{"formula": "Yb2GeSe4", "sg": "#11", "xc": "r²SCAN+rVV10", "hydrostatic bulk modulus [GPa]": 37.5}